Calculated properties

crystal & space group & theory & result \\
\hline
lutetium tantalum oxide Lu3TaO7 & Cmcm & DFT-r2SCAN & cohesive energy with spin-orbit coupling 7.26 eV/atom \\
calcium iridium gallium silicide Ca2Ir4GaSi3 & P-4m2 & DFT-r2SCAN & states at the Fermi level per eV per atom of its element (Ca 3d) 0.28; states at the Fermi level per eV per atom of its element (Ir 5d) 0.34; states at the Fermi level per eV per atom of its element (Ga 4s) 0.057; states at the Fermi level per eV per atom of its element (Ga 4p) 0.34; states at the Fermi level per eV per atom of its element (Si 3p) 0.29 \\
TmNiSi2 & Cmcm & DFT-r2SCAN & permittivity at 633 nm (ε1) 6.0; permittivity at 633 nm (ε2) 16 \\
CH6BeBr3P & Pc & r²SCAN+rVV10 & electron effective mass 0.79 electron masses \\
Y3AuN & Pm-3m & DFT-r2SCAN & interband ε2 (0.5 eV) 40; interband ε2 (0.75 eV) 26; interband ε2 (1 eV) 13; interband ε2 (1.25 eV) 11; interband ε2 (1.5 eV) 8.8; interband ε2 (2 eV) 11 \\
intermetallic ZrCoIr2 & P4/mmm & DFT-r2SCAN & bulk modulus 226 GPa \\
Cr1 Ni1 O5 P1 & C2/c & r²SCAN+U shifted to the HSE06 gap & refractive index at 589 nm (at 25° from c) 1.86; refractive index at 589 nm (along b) 1.88; refractive index at 589 nm (at 57° from a) 1.95 \\
Mg2Au6Zn & P42/mnm & DFT-r2SCAN & interband ε2 (3 eV) 5.6; interband ε2 (5 eV) 4.5 \\